When monolayer NbOI₂ in the NbOI₂-type structure (at +4% strain along the metal-oxygen chain axis with the other axis held, uniform polarization reversal at fixed lattice) is calculated with r²SCAN (remark: not checked against measurements), the switching energy barrier is 218.87 meV per 8-atom cell.